Computed values

wurtzite gallium nitride, Ni interstitial defect (Ni_{i}), charge 0, atom: Ga with 3 N at 1.87 to 2.27 Å and 1 Ni at 2.08 Å, 2.1 Å from the defect / r²SCAN / ground-state Bader charge of Ga: 1.35 e / change in Ga Bader charge relative to the perfect crystal: -0.26 e